According to HSE06@PBE, β-trisilicon tetranitride (P63/m starting geometry) has a calculated minimum direct band gap of 6.034 eV. When Si3N4 (c (cubic), Fd-3m) is measured, the band gap is 4.8 eV. According to PBE, HfZr2N3 (C2/m) has a D_calc of 9.327 g/cm3 and an average nearest-neighbor distance of 2.272 Å. At the revPBE level, Ti8C5 (R-3m, no. 166) shows a mean atomic volume of 12.6 Å^3/atom. According to PBE, NiPtMg4Li2 (R-3m, no. 166) has a mean atomic volume of 16.3 Å^3/atom. At the PBEsol level, NaTl-type LiCd (Fd-3m) shows a mean atomic volume of 18.1 Å^3/atom. At the PET-OMat-S (machine-learned potential) level, CaTl2Si2 (P4mm) shows a formation energy of 0.27 eV per atom. According to PBEsol, SiCO4 (C2221) has a distance from Si to its farthest first-shell neighbor of 1.638 Å. According to vdW-DF-cx, TaTiN2 (Imm2) has an average DOS within approximately ±0.2 eV of the Fermi level of 0.659 states/eV per atom and a ⟨v_F⟩ of 2.508 10⁵ m/s. At the HSE06@PBE level, pyrochlore indium digermanate ([111] axis strained uniaxially by +2.4%) shows a calculated band gap of 2.62 eV. In the lab, unstrained In2Ge2O7 (C2/m) shows a band gap of 4.43 eV. According to SevenNet-0 (machine-learned potential), AlCuAgRh (F-43m, no. 216) has a lowest Γ-point phonon frequency excluding acoustic modes (imaginary reported as negative) of 132.5 1/cm. At the PBEsol level, β′-molybdic anhydride ((001) plane strained biaxially by -0.5%) shows a ΔE vs. the undeformed cell of 0.164 meV per atom and an avg. in-plane stress (+ = tension) of -0.586 GPa. According to GFN1-xTB (tight binding), In2PAs (P213) has a mean atomic volume of 23.7 Å^3/atom. According to r2SCAN, PdMoSi (F-43m, no. 216) has a lowest Γ-point phonon frequency excluding acoustic modes (imaginary reported as negative) of 197.5 1/cm. According to rev-vdW-DF2, AlBSb2 (Pmma, no. 51) has a calculated band gap of 0.00 eV. At the PBE level, VZrHfN3 (Imm2, no. 44) ((001)-plane biaxial strain: +2%, cell clamped out of plane) shows an average DOS within approximately ±0.2 eV of the Fermi level of 0.423 states/eV per atom, a spin polarisation in the vicinity of the Fermi level of 26.64 % and a largest single-site spin moment (m_max) of 1.602 μB. According to PBEsol, CaCdMg2O4 (Cm, no. 8) has a calculated minimum direct band gap of 1.929 eV. According to LDA, Nb3WO8 (Cmmm) (at 6 GPa) has an average DOS within approximately ±0.4 eV of the Fermi level of 0.455 states/eV per atom. According to rSCAN, MnVO4 (P21/c) (+2.4% biaxial strain in the (010) plane) has a magnetic moment of 0.67 μB per atom. At the SevenNet-0 (machine-learned potential) level, Zn5MgS3Se3 (P3m1, no. 156) shows a lowest Γ-point phonon frequency excluding acoustic modes (imaginary reported as negative) of 33.03 1/cm. According to PBE, Rb3Cl2I (P-6m2, no. 187) has an electron effective mass m* of 0.40 m0. At the r2SCAN level, Nb5S4 (I4/m, no. 87) shows a formation energy of -1.03 eV per atom. At the PET-MAD-S 1.6+D3(BJ) (machine-learned potential) level, ordered In0.125Ga0.875As (P3m1, no. 156) shows a formation energy of -0.41 eV per atom. According to PBE, CsGeI2Br (Pmmm, no. 47) has a mean atomic volume of 40.7 Å^3/atom. At the PBEsol level, Zr6CoGa2 (P-62m) shows a formation energy of -0.44 eV per atom.